DFT results

Crystal & System & Theory & Remark & Result \\
\hline
unsupported (111) nanosheet comprising 5 cationic layers of orthorhombic Pca21-Hf$_{0.5}$Zr$_{0.5}$O$_{2}$ & polar axis along [001], Hf and Zr ordered in alternate layers, 1×2 supercell, OH⁻ and H⁺ adsorbed on the positive and negative faces respectively, 3 of each per 91 Å² & r2SCAN+rVV10 & not checked against measurements & mean metal–ligand bond distance ⟨d⟩ in metal layer 1 numbered from the positive polar face 2.123 angstrom; mean metal–ligand bond distance ⟨d⟩ in metal layer 2 numbered from the positive polar face 2.159 angstrom; mean metal–ligand bond distance ⟨d⟩ in metal layer 3 numbered from the positive polar face 2.141 angstrom; mean metal–ligand bond distance ⟨d⟩ in metal layer 4 numbered from the positive polar face 2.138 angstrom; mean metal–ligand bond distance ⟨d⟩ in metal layer 5 numbered from the positive polar face 2.119 angstrom \\
gaseous TaCl4(acac) & name: (acetylacetonato)tetrachlorotantalum & r2SCAN-D4//ωB97X-D3(BJ) & not checked against measurements & VIE 9.23 eV; adiabatic IP 8.84 eV; electron affinity (vertical) 2.04 eV; EA_adiab 2.38 eV; vertical detachment energy of the anion 2.65 eV \\
gas-phase dissociative ionization e⁻ + GeMe(OMe) → Ge(OMe) + CH3⁺ + 2 e⁻ & - & r2SCAN-D4//ωB97X-D3(BJ) & not checked against measurements & 0 K thermochemical limit for the reaction 12.75 eV \\
gaseous RhF3 & 10 Pa in 100 Pa N$_{2}$ & unimolecular rate theory on CCSD(T)//PBE0-D3(BJ) & the same calculation in ωB97M-V missed its lab check on main-group rates; the program warned about an electronic state & upper-limit log10 k$_{tot}$ (k$_{tot}$ in s⁻¹), single-step unimolecular dissociation, all channels, 100 °C -16.2; upper-limit log10 k$_{tot}$ (k$_{tot}$ in s⁻¹), single-step unimolecular dissociation, all channels, 200 °C -10.4; upper-limit log10 k$_{tot}$ (k$_{tot}$ in s⁻¹), single-step unimolecular dissociation, all channels, 300 °C -6.7; upper-limit log10 k$_{tot}$ (k$_{tot}$ in s⁻¹), single-step unimolecular dissociation, all channels, 400 °C -4.1; lower-limit temperature for total one-step unimolecular decomposition at 0.01 s⁻¹ 520 °C \\
reaction CH$_{3}$NCH* → CH$_{3}$NC* + H* on Ru/Si-terminated CsCl-type RuSi(110) & - & harmonic transition-state theory on optB88-vdW//rev-vdW-DF2 & the same calculation in rev-vdW-DF2 missed its lab check on barriers & decadic logarithm of the forward rate coefficient in s⁻¹ at 200 °C 2.9; decadic logarithm of the forward rate coefficient in s⁻¹ at 300 °C 4.7; decadic logarithm of the forward rate coefficient in s⁻¹ at 400 °C 5.9; log10 of the reverse rate constant in s⁻¹ at 300 °C, per site at unit coverages 3.0 \\
MgO & point defect C$_{O}$, global-minimum configuration found for each charge state & r2SCAN & not checked against measurements & defect relaxation volume in charge state -2 at E$_{F}$ = E$_{VBM}$ 15.6 Å³; relaxation volume ΔV$_{rel}$ of the -2 charge state, Fermi energy at the conduction band edge -4.0 Å³; dE_f/dε_∥ ((001) biaxial strain, tension positive, charge state -2, E$_{F}$ = E$_{VBM}$) -225 meV/%; dE^f/dε under [110] uniaxial tension, charge state -2, E$_{F}$ = E$_{V}$ -107 meV/% \\
free pair of neutral titanium and tungsten atoms & lowest electronic state found, unrestricted calculation & scalar-relativistic r2SCAN & - & net number of unpaired electrons at 0.3 Å 2; net number of unpaired electrons at 0.35 Å 0.00; net number of unpaired electrons at 0.4 Å 0.00; net number of unpaired electrons at 0.45 Å 0.00; net number of unpaired electrons at 0.5 Å 0.00; net number of unpaired electrons at 0.6 Å 0.00 \\
the reaction BH3* → BH2* + H* on Rh(211) & - & rev-vdW-DF2 & - & B-H separation at the saddle point for the dissociating bond 2.03 angstrom; imaginary frequency of the transition state (magnitude, rigid slab) 312 cm-1; q$_{ads}$(TS), net Bader charge 0.02 e; zero-point vibrational energy correction to the forward reaction barrier -0.07 eV \\
the aqueous cleavage of the Si-N bond of Si(OH)3-N(SiH3)2 (a cluster model of silicon nitride) by HF2⁻ & 3 further explicit waters, etchant at 1 mol/L, an alternative to the lowest path found, associative path & PBE0-D3(BJ)/SMD//B3LYP-D4 & this method missed its lab check; ωB97M-V's Si-N barriers are far below those from measured etch rates & Gibbs free energy of activation ΔG‡ at 25 °C for the greatest climb from the reactants or any previously reached minimum 77.3 kJ/mol \\
the first transition state in the aqueous cleavage of the In-O bond of InF2(H2O)-OIn(OH)2(H2O) (a cluster model of In2O3) by HF & 3 further explicit waters, etchant at 1 mol/L, a path on which the metal first binds the new group; at this point: In-F forms & B3LYP-D4/C-PCM & - & internuclear distance of the scissile In–O bond to the leaving group 2.116 angstrom; imaginary frequency magnitude 99 cm-1; length of the partially formed In-F bond 2.927 angstrom; entering group–reaction centre–leaving group angle 76 degrees \\
a-In–Ga–Zn–O with cation ratio In:Ga:Zn = 1:1:4 & Zn atom (bonded to 4 O; 3.86 Å from the defect) at interstitial H (charge -1; as a hydroxyl; nearest metals In at 2.5 Å, Zn at 2.7 Å, Zn at 2.7 Å, Zn at 2.7 Å and Zn at 2.7 Å) & HSE06 on r2SCAN geometries & such values missed their lab check; a learned potential made the glass; metals trap two of the electrons, and in HSE06 such forms are almost never as stable as charge +1; includes a lasting rearrangement of the glass & electric quadrupole interaction constant C_Q(⁶⁷Zn) 20.3 MHz \\
a-SiO$_{2}$ surface with OH coverage of 4.1 nm⁻² & etch step (*O)3SiF + COF2(g) → (*O)2SiF2 + *OCOF (COF2 breaking the Si-O back bond), cleavage of the 1.63 Å bond of the Si initially coordinated by F at 1.58 Å and O at 1.60, 1.61 and 1.63 Å, cell area 1.45 nm² & transition-state theory on RPBE//r2SCAN+rVV10 & r2SCAN+rVV10 missed its lab check on barriers; one patch of a glass that a learned potential made; one site of one small amorphous model; the reference surface relaxed to a lower form; the surface is metastable, as it has a lower form & log10 of the rate of passage through the TS in s⁻¹ per free site from the gas-phase reactant at 1 Torr and 25 °C -37.8; log10 of the rate of passage through the TS in s⁻¹ per free site from the gas-phase reactant at 1 Torr and 250 °C -21.4; log10 of the rate of passage through the TS in s⁻¹ per free site from the gas-phase reactant at 1 Torr and 600 °C -12.4 \\